Simulation summary

Crystal	Case	Functional	Average O 1s core-electron binding energy (CEBE) in the core-hole approach [eV]	Range of O 1s core-level binding energies across sites [eV]
pyrochlore calcium pyroantimonate	element: O	r2SCAN, with a core hole	529.84	3.44
delta-gallium oxide	element: O	r2SCAN, with a core hole	528.34	0.00